First-principles data

With SevenNet-0 (machine-learned potential), we obtain for TiMoC (No. 156) a softest optical mode frequency at q = 0 (negative if unstable) of 210.2 cm-1. With PET-MAD-S 1.6 (machine-learned potential), we obtain for In<sub>2</sub>AlPSb<sub>2</sub> (No. 119) a softest optical mode frequency at q = 0 (negative if unstable) of 50.33 cm-1. Calculations on a two-dimensional crystal of Sr<sub>2</sub>FeO<sub>2</sub>I<sub>2</sub> with DFT-PBEsol yield a mean nearest-neighbour (NN) spacing of 2.547 Å, a height difference Δz between the highest and lowest atoms of 6.557 Å, a lattice parameter along the a axis of 4.058 Å and a mean distance d<sub>avg</sub> of the 4 nearest atoms from the Fe site of 2.029 Å. Calculations on alpha-Ti ((0001) in-plane biaxial strain of +1%, no out-of-plane cell relaxation) with DFT-PBEsol yield a softest optical mode frequency at q = 0 (negative if unstable) of 125.2 cm-1. With LAK, we obtain for β-tridymite SiO<sub>2</sub> (No. 194) (ε_[11-20] = -1.2%, uniaxial) an effective mass of electrons of 0.61 mₑ. Measurements on SiO2 (amorphous) find an electron mass of 0.5 m_e (film, tunnelling effective mass, thermally grown thin oxide, Fowler-Nordheim tunnelling). With GLLB-SC, we obtain for Li<sub>2</sub>TaNbO<sub>6</sub> (No. 146) ((0001)-plane biaxial strain: -2%) a m<sub>h</sub>* (harmonic average over directions) of 2.176 mₑ. Calculations on Cu<sub>2</sub>ZnSnS<sub>4</sub> (No. 121) ((100)-plane biaxial strain: +0.8%) with RPBE yield a strain energy E<sub>s</sub> of 0.621 meV/atom and a direction-averaged in-plane stress σ<sub>ip</sub> (positive for tension) of 0.577 GPa. Calculations on LuAlNb2O8 (Cm) with rSCAN (remark: doubtful) yield a m<sub>h</sub>* (harmonic average over directions) of 5.198 mₑ. Calculations on RuPdSi<sub>2</sub> (No. 4) with SevenNet-l3i5 (machine-learned potential) yield a G<sub>Hill</sub> of 44.39 GPa and a Hill-averaged Young's modulus of 124.5 GPa. Calculations on CsNaCd<sub>8</sub>As<sub>6</sub> (No. 47) with DFT-PBE yield a density of 5.655 g/cm³, a mean nearest-neighbour (NN) spacing of 2.891 Å, a lattice parameter along the a axis of 4.550 Å, a length of lattice vector b of 9.101 Å, a lattice parameter c of 10.67 Å and a first-shell ⟨d⟩ at the As site of 2.824 Å. With MACE-MPA-0 (machine-learned potential), we obtain for Ba<sub>2</sub>SrTi<sub>3</sub>O<sub>9</sub> (No. 164) (ε_[11-20] = -2%, uniaxial) a strain energy E<sub>s</sub> of 4.547 meV/atom and a uniaxial stress (tension positive) of -5.740 GPa. With vdW-DF, we obtain for TlI3 (I4/mmm) (remark: doubtful) a near-Fermi-level density of states (DOS, window half-width ≈ 0.2 eV) of 0.851 states/eV per atom and an average band velocity magnitude at E<sub>F</sub> of 5.048 10⁵ m/s. With DFT-PBEsol, we obtain for Hf<sub>3</sub>PtSi<sub>4</sub> (No. 6) a mean distance d<sub>avg</sub> of the 7 nearest atoms from the Hf site of 2.746 Å. Calculations on InGaSSe (No. 187) with SevenNet-l3i5+D3(BJ) (machine-learned potential) (remark: without LO-TO splitting) yield a top zone-centre optical mode of 289 cm-1. With DFT-PBEsol, we obtain for Ti2RuFeO6 (R3) a calculated lowest direct bandgap of 0.606 eV. Calculations on InGa2AlO6 (R3) (-2.4% biaxial strain in the (0001) plane) with DFT-PBEsol yield a strain along the (0001) plane normal of 1.910 %. With SevenNet-l3i5 (machine-learned potential), we obtain for KScSn<sub>2</sub>O<sub>6</sub> (No. 123) an enthalpy of formation of -1.81 eV atom⁻¹. Calculations on Zr5CuPb3 (P63/mcm) (+1% biaxial strain in the (10-10) plane) with DFT-r2SCAN yield a near-Fermi-level density of states (DOS, window half-width ≈ 0.4 eV) of 0.733 states/eV per atom, a strain energy E<sub>s</sub> of 2.919 meV/atom and a direction-averaged in-plane stress σ<sub>ip</sub> (positive for tension) of 2.078 GPa. With DFT-PBE, we obtain for Mg3CrAu10Hg2 (Pmm2) a lattice parameter along the a axis of 4.812 Å, a length of lattice vector b of 11.79 Å and a lattice parameter c of 5.131 Å. Calculations on Pb<sub>2</sub>CoZnS<sub>4</sub> (No. 123) with DFT-PBEsol yield a net magnetic moment μ of 0.22 Bohr magnetons per atom. Calculations on corundum-type V2O3 (R-3c) with PW91 yield a net magnetic moment μ of 0.45 Bohr magnetons per atom. Calculations on K3MoBr6 (Fm-3m) (on the lattice of K3MoCl6) with DFT-PBEsol yield a net magnetic moment μ of 0.30 Bohr magnetons per atom. With vdW-DF, we obtain for HfNb (No. 11) a softest optical mode frequency at q = 0 (negative if unstable) of 65.71 cm-1. Calculations on Li<sub>2</sub>TaSbO<sub>6</sub> (No. 146) with HSE06@PBE yield a calculated lowest direct bandgap of 5.124 eV. With DFT-PBEsol, we obtain for a two-dimensional crystal of W<sub>3</sub>S<sub>5</sub>Se (uniaxially strained by +2.25% along a shortest lattice vector) a calculated lowest direct bandgap of 1.766 eV. With DFT (LDA), we obtain for BaHgO<sub>2</sub> (No. 166) (ε_[1-100] = +2.4%, uniaxial) an effective mass of electrons of 0.55 mₑ. With DFT-r2SCAN, we obtain for VMoN<sub>2</sub> (No. 164) a lattice parameter along the a axis of 2.805 Å, a lattice parameter c of 5.468 Å, a density of 7.795 g/cm³, a mean nearest-neighbour (NN) spacing of 2.091 Å, a minimum first-shell coordination distance d<sub>min</sub> of V of 2.061 Å and a maximum first-shell V–neighbour separation r<sub>max</sub> of 2.061 Å. Calculations on RbOs<sub>2</sub>O<sub>6</sub> (No. 227) ((001)-plane biaxial strain: -2.25%) with DFT-PBEsol yield a density of 7.343 g/cm³, a mean nearest-neighbour (NN) spacing of 2.028 Å, a minimum first-shell coordination distance d<sub>min</sub> of O of 1.890 Å, a maximum first-shell O–neighbour separation r<sub>max</sub> of 1.908 Å and a strain along the (001) plane normal of 1.842 %. Calculations on RuAg<sub>2</sub> (No. 225) with DFT-PBEsol yield a DOS at the Fermi level of 0.449 states/eV per atom, a spin polarisation of the electronic states near the Fermi level of -44.99 % and a max. atomic spin moment m<sub>s</sub> of 1.619 μB. Calculations on Ni<sub>5</sub>Cu<sub>3</sub>Al<sub>4</sub> (No. 156) (using the Ni<sub>5</sub>Cu<sub>3</sub>In<sub>4</sub> cell parameters) with DFT-PBEsol yield a near-Fermi-level density of states (DOS, window half-width ≈ 0.4 eV) of 0.586 states/eV per atom. With SCAN, we obtain for TiCrC (No. 160) a near-Fermi-level density of states (DOS, window half-width ≈ 0.2 eV) of 0.779 states/eV per atom and an average band velocity magnitude at E<sub>F</sub> of 2.517 10⁵ m/s. With DFT-r2SCAN, we obtain for ThFe<sub>2</sub> (No. 227) (pressure: 9 GPa) a net magnetic moment μ of 1.17 Bohr magnetons per atom.